Simulation summary

According to DFT-r2SCAN, C in Fd-3m (-1.5% uniaxial strain along [110]) has a strain energy of 4.869 meV atom⁻¹ and a uniaxial normal stress (compression negative) of -18.72 GPa.
At the SevenNet-0 (machine-learned potential) level, SrFeNO2 in P4/mmm (+2% biaxial strain in the (001) plane, other dimensions held) shows a strain energy of 6.236 meV atom⁻¹ and a direction-averaged in-plane stress σ_ip (positive for tension) of 4.332 GPa.
According to PET-MAD-S 1.6 (machine-learned potential), GeN2Zn in R3m, No. 160 (+1.6% equibiaxial strain in (0001)) has a strain energy of 6.761 meV atom⁻¹ and a direction-averaged in-plane stress σ_ip (positive for tension) of 5.702 GPa.
At the MACE-MPA-0 (machine-learned potential) level, MgO4SiZn in Imma, No. 74 (-1.2% axial strain in the [010] direction) shows a strain energy of 0.987 meV atom⁻¹ and a uniaxial normal stress (compression negative) of -2.640 GPa.
At the DFT-PBEsol level, CGeSi2 in Cm, No. 8 (uniaxial ε_[100] = +2.4%, ε_⊥ = 0) (remark: doubtful) shows a strain energy of 6.167 meV atom⁻¹.
According to PET-OMAD-S+D3(BJ) (machine-learned potential), SbSBr in Pnma (+2.25% biaxial strain in the (001) plane) has a strain energy of 3.901 meV atom⁻¹ and a direction-averaged in-plane stress σ_ip (positive for tension) of 1.105 GPa.
At the PBE+D4 level, a two-dimensional crystal of CaCl4Zn (+1.5% equibiaxial in-plane strain) shows a strain energy of 2.294 meV atom⁻¹ and an average in-plane stress (tensile positive) of 0.591 N/m.
At the DFT-PBEsol level, HfO4Ti in P-42_1m, No. 113 (+1.2% equibiaxial strain in (001)) shows a strain energy of 3.625 meV atom⁻¹ and a direction-averaged in-plane stress σ_ip (positive for tension) of 4.162 GPa.